When Pd substituting for Mo in MoO3-II (space group P21/m) (1 in 8) is calculated with rVV10 (remark: doubtful: the cell isn't fully relaxed), the net spin magnetization integrated over the cell is 2 Bohr magnetons and the maximum site-projected spin moment is 0.878 Bohr magnetons.
We ran r²SCAN+rVV10 on a neutral Mn vacancy in Mn3WO6 (space group R-3) (40-atom cell) (remark: not the ground state) and found that its net spin magnetization integrated over the cell is 53 Bohr magnetons and its maximum site-projected spin moment is 4.262 Bohr magnetons.
When Pb substituting for Cu in K2CuNiF6 (space group I4/mmm) (1 in 4) is calculated with optB88-vdW, the net spin magnetization integrated over the cell is 5 Bohr magnetons and the maximum site-projected spin moment is 1.471 Bohr magnetons.
When Si substituting for S in zinc-blende BeS (space group F-43m) (1 in 27) is calculated with PBEsol, the net spin magnetization integrated over the cell is 2 Bohr magnetons and the maximum site-projected spin moment is 0.477 Bohr magnetons.
We ran MGGAC on a neutral aluminum vacancy defect (site 2 of 3) in In$_{2}$GaAl$_{3}$P$_{6}$ (space group No. 156) (36-atom supercell) (remark: doubtful: the moment doesn't fit the electron count, so bands are partly filled on this k-mesh) and found that its net spin magnetization integrated over the cell is 2.697 Bohr magnetons and its maximum site-projected spin moment is 0.335 Bohr magnetons.
We ran PBEsol+SOC on a neutral sulfur vacancy defect (site 1 of 3) in Zr$_{2}$TiS$_{6}$ (space group No. 164) (36-atom supercell) (remark: doubtful: the moment doesn't fit the electron count, so bands are partly filled on this k-mesh) and found that its net spin magnetization integrated over the cell is 1.81 Bohr magnetons, its maximum site-projected spin moment is 0.493 Bohr magnetons and its largest orbital moment magnitude on any atom is 0.009 Bohr magnetons.
When a neutral Al-on-As antisite (next to 2 Al and 2 Ga) in Ga3AlAs4 (space group Pmm2) (32-atom cell) is calculated with PBEsol (remark: doubtful: the moment doesn't fit the electron count, so bands are partly filled on this k-mesh), the net spin magnetization integrated over the cell is 0.889 Bohr magnetons and the maximum site-projected spin moment is 0.085 Bohr magnetons.
When a neutral hydrogen interstitial defect in LiLa$_{2}$RuO$_{6}$ (space group No. 14) (40-atom supercell) is calculated with r²SCAN+D3(BJ) (remark: not the ground state), the net spin magnetization integrated over the cell is 11 Bohr magnetons and the maximum site-projected spin moment is 1.717 Bohr magnetons.